1. FeRu3 (No. 194), (0001)-oriented surface, t_film = 4.2 Å: LDA (remark: doubtful) WF 5.32 eV
2. MnCo2 (No. 164), (0001)-oriented surface, t_film = 5.9 Å: PBEsol (remark: doubtful) WF 4.98 eV
3. B33 HfNi (No. 63), (001)-oriented surface, t_film = 10.0 Å: PBEsol WF 4.12 eV
4. Ag (Fm-3m), (001) surface, 6.2 Å film: r²SCAN WF 4.29 eV; vs expt.: work function = 4.64 eV (fcc, single crystal, (001) face)
5. Ta2VN3 (No. 189), (10-11)-oriented surface, t_film = 9.6 Å: LDA WF 4.17 eV
6. Sb2Se3, substitutional Ge on the Sb site (6-fold site) in a sheet, 12.5% Ge substitution: PBEsol WF 5.09 eV
7. 4H-Ge, (0001)-oriented surface, H-terminated 20.0 Å slab: PBE WF 4.28 eV
8. TiSi, (010) film, ca. 7 Å thick, outermost silicon exchanged for copper: HSE03 (remark: doubtful: this k-mesh is coarse for a metal) WF 3.95 eV
9. Si7C, sheet: PBEsol (remark: doubtful) WF 4.74 eV
10. ordered W0.5Mo0.5 (No. 74), (001)-oriented surface, t_film = 4.4 Å: PBE WF 4.47 eV
11. white tin (Sn), (100)-oriented surface, t_film = 11.9 Å: PBE WF 4.08 eV; vs expt.: work function = 4.4 eV ((100) face)
12. In (No. 194), (10-10)-oriented surface, t_film = 5.7 Å: optB88-vdW WF 4.24 eV; vs expt.: In (I4/mmm): work function = 4.15 eV (polycrystal)
13. ordered Hf0.5Zr0.5Se1.5Te0.5 (No. 11), sheet, 1 layer thick: optB88-vdW WF 5.17 eV
14. gamma′-Ni3Al (No. 221), (111)-oriented surface, t_film = 6.1 Å: PBEsol WF 4.93 eV
15. Sc2PtZn, (110) film, about 9 Å thick, with Lu for the outermost Sc: PBEsol WF 3.53 eV
16. TaMoCN (P3m1), (11-20) surface, 4.4 Å film: PBEsol WF 4.12 eV